{"compound": "an N dangling bond (backed by three Ga) near the interface of SiO2 on the polar faces of GaN", "system": "0.8 Å into the GaN from interface 2, the N face, (000-1), of GaN against SiO2, total charge 0, reaction: N• + H2 → N-H + H", "method": "DFT-HSE06", "remark": "one path at one site in one model; not checked against measurements", "energy of the transition state relative to the neutral dangling bond alone and H2 in the gas [eV]": 0.71, "energy of the final state relative to the neutral dangling bond alone and H2 in the gas [eV]": -0.05, "reaction energy from separated reactants to separated products [eV]": -0.38}
{"compound": "Si3≡C• dangling bond near the Al2O3/4H-SiC(0001) interface", "system": "1.0 Å into the 4H-SiC from interface 2, the C face, (000-1), of 4H-SiC against Al2O3, total charge 0, reaction: among the atoms of C• + H2, a step that breaks C-H and Al-H and forms C-H, Al-H and Al-H", "method": "HISS", "remark": "one path at one site in one model; a more direct path may be much lower; the dangling bond's spin starts on another atom; an end point may not be fully relaxed; more than one step, with one saddle converged; the same calculation in HSE06 missed its lab check", "energy of the transition state relative to the neutral dangling bond alone and H2 in the gas [eV]": 1.58}
{"compound": "N3≡Ga• dangling bond near the Si3N4/Al0.25Ga0.75N polar-face interfaces", "system": "0.6 Å into the Al0.25Ga0.75N from interface 1, the metal face, (0001), of Al0.25Ga0.75N against Si3N4, total charge 0, reaction: Ga• + H2 → Ga-H + H", "method": "LC-ωPBE", "remark": "one path at one site in one model; the released atom ends up bonded, not free; an end point may not be fully relaxed; more than one step, with one saddle converged; not checked against measurements", "energy of the transition state relative to the neutral dangling bond alone and H2 in the gas [eV]": 1.15}
{"compound": "dangling bond on an N atom bonded to three Ga, near the Al2O3–Al0.25Ga0.75N(0001) interface", "system": "1.0 Å into the Al0.25Ga0.75N from interface 2, the N face, (000-1), of Al0.25Ga0.75N against Al2O3, total charge 0, reaction: N• + H2 → N-H + H", "method": "DFT-r2SCAN", "remark": "one path at one site in one model; a doubtful saddle; no saddle lies above both ends; not checked against measurements", "energy of the transition state relative to the neutral dangling bond alone and H2 in the gas [eV]": 0.51}
{"compound": "N DB with three Ga back bonds near the Si3N4/GaN interfaces on the polar faces", "system": "0.8 Å into the GaN from interface 2, the N face, (000-1), of GaN against Si3N4, total charge 0, reaction: N• + H2 → N-H + H", "method": "DFT-r2SCAN", "remark": "one path at one site in one model; the released atom ends up bonded, not free; not checked against measurements", "energy of the transition state relative to the neutral dangling bond alone and H2 in the gas [eV]": 0.36, "reaction energy from separated reactants to separated products [eV]": -0.10}
{"compound": "N dangling bond (backed by two Si) near the interface of Si3N4 on Si(001)", "system": "3.3 Å into the amorphous Si3N4 from interface 1, total charge 0, reaction: N• + H2 → N-H + H", "method": "LC-ωPBE", "remark": "one path at one site in one model; the bonds that change differ from those named; an end point may not be fully relaxed; more than one step, with one saddle converged; not checked against measurements", "energy of the transition state relative to the neutral dangling bond alone and H2 in the gas [eV]": 0.63}
{"compound": "near-interface Ge dangling bond with three Ge back-bonds at SiO2/Ge(001)", "system": "1.1 Å into the Ge from interface 2, total charge 0, reaction: Ge• + H2 → Ge-H + H", "method": "DFT-r2SCAN", "remark": "one path at one site in one model; a doubtful saddle; no saddle lies above both ends; not checked against measurements", "energy of the transition state relative to the neutral dangling bond alone and H2 in the gas [eV]": 1.49}